A15 V3Pd | BEEF-vdW | average DOS within approximately ±0.4 eV of the Fermi level 1.386 states/eV per atom
tetragonal Hf5Sb4 (I4/m, #87) | LDA | average DOS within approximately ±0.4 eV of the Fermi level 0.871 states/eV per atom
tetragonal Ni6Sb (P4/mmm, #123), Co replacing Ni (site 2 of 3), sublattice concentration 1/24 | r2SCAN | average DOS within approximately ±0.4 eV of the Fermi level 0.945 states/eV per atom | spin polarisation in the vicinity of the Fermi level -57.26 % | net μ_spin per cell 13.39 μB | maximum site-projected spin moment 2.124 μB
cubic NbO (Pm-3m, #221), Mn replacing Nb, sublattice concentration 1/12 | PBEsol | average DOS within approximately ±0.4 eV of the Fermi level 0.389 states/eV per atom | spin polarisation in the vicinity of the Fermi level 4.04 % | net μ_spin per cell 2.597 μB | maximum site-projected spin moment 2.987 μB
rhombohedral Ba3Mn2CoO9 (R3m, #160) | r2SCAN (remark: doubtful: the run may have ended in a false, metastable or unconverged electronic or spin state) | average DOS within approximately ±0.4 eV of the Fermi level 0.220 states/eV per atom | spin polarisation in the vicinity of the Fermi level -91.52 %
tetragonal YbRhIn5 (P4/mmm, #123) | HSE06 (remark: doubtful) | average DOS within approximately ±0.4 eV of the Fermi level 0.331 states/eV per atom
trigonal FeCo8Ni3 (P-31m, #162) | r2SCAN | average DOS within approximately ±0.4 eV of the Fermi level 0.779 states/eV per atom | spin polarisation in the vicinity of the Fermi level -65.72 % | maximum site-projected spin moment 2.845 μB
Ti3Pt (Pm-3n) | HISS | average DOS within approximately ±0.4 eV of the Fermi level 0.814 states/eV per atom
trigonal Sc6PdSi2 (P31m, #157), Ge replacing Si, sublattice concentration 1/6 | r2SCAN (remark: doubtful: the cells may differ in a second way, such as a distortion that only some of them made, so their differences needn't come from the stated change) | average DOS within approximately ±0.4 eV of the Fermi level 1.099 states/eV per atom
hexagonal NbSe2 (P6_3/mmc, #194) | LDA | average DOS within approximately ±0.4 eV of the Fermi level 0.655 states/eV per atom
cubic TaC, Bi replacing Ta, sublattice concentration 1/27 | PBEsol | average DOS within approximately ±0.4 eV of the Fermi level 0.280 states/eV per atom
L12 Pt3In (Pm-3m) | HISS | average DOS within approximately ±0.4 eV of the Fermi level 0.538 states/eV per atom
Ca2Pt3CuAl4 (P-4m2), neutral Pt vacancy (4-fold site), 30-atom cell | r2SCAN | average DOS within approximately ±0.4 eV of the Fermi level 0.441 states/eV per atom
hexagonal ScPd2Zn3 (P6/mmm, #191), Pt replacing Pd, Pt doping level: 16.7% | HSE06 | average DOS within approximately ±0.4 eV of the Fermi level 0.459 states/eV per atom
A15 Mo3Pt (Pm-3n), Al substituting for Pt, 1 in 8 | PBEsol | average DOS within approximately ±0.4 eV of the Fermi level 0.914 states/eV per atom
orthorhombic Cr3Pt2Au3 (Cmmm, #65) | LDA (remark: not the ground state) | average DOS within approximately ±0.4 eV of the Fermi level 1.124 states/eV per atom | spin polarisation in the vicinity of the Fermi level 46.39 % | maximum site-projected spin moment 3.267 μB
CoAl2 (P4/mmm), neutral N interstitial, 24-atom cell | HSE06 | average DOS within approximately ±0.4 eV of the Fermi level 0.225 states/eV per atom
tetragonal MnPd12Au3 (P4/mmm, #123) | PBEsol | average DOS within approximately ±0.4 eV of the Fermi level 1.204 states/eV per atom | maximum site-projected spin moment 3.912 μB
NaCl-type NpP, Nb replacing Np, sublattice concentration 1/16 | PBEsol | average DOS within approximately ±0.4 eV of the Fermi level 2.768 states/eV per atom | spin polarisation in the vicinity of the Fermi level 82.29 % | net μ_spin per cell 53.06 μB | maximum site-projected spin moment 3.128 μB
tetragonal SrMg6Al2 (P4/mmm, #123), neutral B at an interstitial site, supercell of 72 atoms | PBEsol | average DOS within approximately ±0.4 eV of the Fermi level 0.433 states/eV per atom
monoclinic HfNiSiGe (Pm, #6) | r2SCAN | average DOS within approximately ±0.4 eV of the Fermi level 0.248 states/eV per atom | alloy formation enthalpy from the Cmcm parent compounds HfNiSi2 and HfNiGe2 21.01 meV/atom
Mg4IrCu (P4/mmm), neutral Cu-on-Mg antisite (13-fold site), 24-atom cell | HSE06 | average DOS within approximately ±0.4 eV of the Fermi level 0.255 states/eV per atom
LaIrPdAs2 (P4/nmm), Sn substituting for As (5-fold site), 1 in 16 | HISS (remark: doubtful: the differences between the cells may be largely numerical noise or rounding) | average DOS within approximately ±0.4 eV of the Fermi level 0.313 states/eV per atom
cubic Pt3S4 (Pm-3n, #223) | LAK | average DOS within approximately ±0.4 eV of the Fermi level 1.123 states/eV per atom